Computed values

Q: What does r²SCAN give for Hf at a substitutional site (Hf$_{\mathrm{Zr}}$) in zirconium [P6$_3$/mmc]?
A: The magnetic moment of Hf is 0 μB, the relaxation volume is -1.2 Å³ and the shortest Hf-Zr distance is 3.17 Å.